Simulation summary

one Ag adatom at the triangular-microfaceted B step of the Ti(0001) surface by r2SCAN+rVV10 (remark: this method missed its lab check on barriers) -> edge-diffusion activation barrier at the lower step edge (hop mechanism) 0.335 eV, step-down diffusion barrier via the hopping mechanism, relative to the upper-edge site 0.631 eV, exchange barrier for interlayer transport down the step, measured from the upper-edge site 0.388 eV
one Mg adatom at the triangular-microfaceted B step of the Zn(0001) surface by RPBE (remark: the same calculation in r2SCAN+rVV10 missed its lab check on barriers) -> edge-diffusion activation barrier at the lower step edge (hop mechanism) 0.173 eV, step-down diffusion barrier via the hopping mechanism, relative to the upper-edge site 0.048 eV, exchange barrier for interlayer transport down the step, measured from the upper-edge site 0.028 eV